Computed values

- Cd3TeSe2 (Cc, No. 9): r²SCAN+rVV10 enthalpy of formation -0.65 eV atom⁻¹
- niobium tetratelluride (NbTe4) (P4/mcc, No. 124): r²SCAN+rVV10 bulk modulus B0 42 GPa
- RbRh5S8 (C2/m, No. 12): HSE06 E (HSE06) 97 GPa, shear modulus G 38 GPa, bulk modulus of elasticity 79 GPa, minimum shear modulus 20.9 GPa, lowest Poisson's ratio ν for any loading and transverse direction 0.107
- (110)-oriented A15 Ti3Ir surface: PBEsol work function φ 3.40 eV